First-principles data

Ag2 Ba3 P4 (C2/m) / DFT-PBEsol / softest optical mode frequency at q = 0 (negative if unstable): 63.77 cm⁻¹
4H(b)-tantalum diselenide, uniaxially strained by -0.8% along [11-20] / vdW-DF2 / density of states within about 0.4 eV of the Fermi energy: 0.579 states/eV per atom